Calculated properties

r²SCAN predicts that CoAsS [P213] has an energy relative to the Pca21 structure of 4.82 meV/atom.
r²SCAN gives orthorhombic BeSiN2 [Pna21, orthorhombic] an energy relative to the Pca21 structure of -110.8 meV/atom.